First-principles data

formula  space group  case  functional  remark  result
ZnInGaO4  R3m  point defect Si_{In}, ordered model, charge +1  HSE  its small supercell probably lowers the symmetry  smallest eigenvalue of the on-site force-constant matrix of Si 17.0 eV/Å²; middle eigenvalue of the on-site force-constant matrix of Si 20.5 eV/Å²; on-site IFC of Si (stiffest axis) 20.5 eV/Å²
GaSb  -  point defect Si_{Ga}, charge +1  GGA-PBEsol  the host's gap nearly or wholly closes in this functional  Si self-force constant (same in all directions) 9.3 eV/Å²